crystal, case, method, remark, result
bare Ir(111), "C atom (bonded to H, O and 2 C) of intact adsorbed AlMe2(OiPr), coverage 0.98 per nm²", RPBE ΔSCF on r2SCAN+rVV10 geometries, "not checked against measurements; partly dissociated, with a bond stretched by over 18%", "core-level C 1s binding-energy shift (relative to C bonded to H, O and 2 C in gaseous AlMe2(OiPr), after adding the adsorbate-free surface's work function) -0.81 eV"
"amorphous SiO2 after drying, with 1.4 free OH/nm² and exposed, strained Si centers", "C atom (bonded to 3 H and C; C-C 1.48 Å) of intact adsorbed acetone, θ = 0.69 nm⁻²", PBEsol ΔSCF on r2SCAN+rVV10 geometries, "not checked against measurements; one small patch, and a learned potential made the glass; the surface is metastable, as it has a lower form; at best metastable, as a reacted form is lower; less sure, as electrons probably drifted into a level that the hole pulls down", core-level C 1s binding-energy shift (relative to C bonded to 3 H and C in gaseous acetone) 1.33 eV
(0001) face of ruthenium with 25% of its hcp hollows filled by oxygen in a 2×2 superstructure, "C atom (bonded to H and 2 C; one of 3 alike) of intact adsorbed pyridine, θ = 0.99 nm⁻²", PBEsol ΔSCF on r2SCAN+rVV10 geometries, not checked against measurements, "core-level C 1s binding-energy shift (relative to C bonded to H and 2 C in gaseous pyridine, 1.39 and 1.39 Å from its heavy neighbours, after adding the adsorbate-free surface's work function) -0.79 eV"
hydroxylated monoclinic HfO2 (-111) facet with 2.3 terminal OH and 2.3 μ-OH groups per nm², "C atom (bonded to 3 H and C) of intact adsorbed acetic acid, θ = 0.76 nm⁻²", r2SCAN ΔSCF on r2SCAN+rVV10 geometries, "not checked against measurements; at best metastable, as a reacted form is lower", C 1s core-level shift with respect to C bound to 3 H and another C in gaseous AcOH -0.80 eV; C 1s BE shift due to initial-state effects (ref. C bound to 3 H and C in AcOH vapour) 0.38 eV; ΔBE_final-state(C 1s) vs. C bonded to 3 H and C in AcOH(g) -1.18 eV